Calculations on cubic V3Si (110) with an orthorhombic FeAl6 (001) overlayer with r2SCAN+rVV10 yield an ideal work of separation of 4.51 J/m², a shortest nearest-neighbour distance across the interface of 2.44 angstrom and a work function difference (FeAl6 minus V3Si) of 0.46 eV.

With r2SCAN+rVV10, we obtain for P42/mnm MoO2(101) on R3m GeTe(11-20) (remark: this method failed a lab check: work of separation) an ideal work of separation of 1.04 J/m².

With r2SCAN+rVV10, we obtain for orthorhombic HfSi2 (001) with a tetragonal CrO2 (100) overlayer an ideal work of separation of 2.86 J/m², a shortest nearest-neighbour distance across the interface of 1.64 angstrom and a work function difference (CrO2 minus HfSi2) of 2.10 eV.

With r2SCAN+rVV10, we obtain for I4/mmm TiH2(101) on P63/m Ba4Ta2O9(0001) (remark: this method failed a lab check: work of separation) an ideal work of separation of 0.23 J/m².

Calculations on P-421c Pd4S(100) on Fm-3m ZrO2(110) with r2SCAN+rVV10 (remark: this method failed a lab check: work of separation) yield an ideal work of separation of 1.57 J/m².

With r2SCAN+rVV10, we obtain for rhombohedral SrZrN2 (10-14) with an orthorhombic Al2TiO5 (010) overlayer an ideal work of separation of 1.42 J/m², a shortest nearest-neighbour distance across the interface of 1.90 angstrom and a dipole potential step across the interface of 2.71 eV.

Calculations on tetragonal CdZnTe2 (100) [zincblende (110)] with an orthorhombic TaIrTe4 (001) overlayer with r2SCAN+rVV10 (remark: this method failed a lab check: work of separation) yield an ideal work of separation of 0.22 J/m².

Calculations on bilayer HfS3 with r2SCAN+rVV10 (remark: this method failed a lab check: work of separation) yield a W_sep of 0.33 J/m².